Computed values

Neutral V$_{\mathrm{Ni}}$ in NiCuAl$_{4}$ (#164) (pure-element reservoirs, 24-atom supercell) was studied in r²SCAN-L (remark: doubtful: it includes the strain energy of another functional's geometry), where its formation enthalpy equals 1.52 eV.